At the r2SCAN level, a neutral W vacancy (V(W)) (8-fold site) in TaW2MoAs6 in Cm (vs. pure elements, 30 atoms/cell) shows a formation energy of 2.1 eV.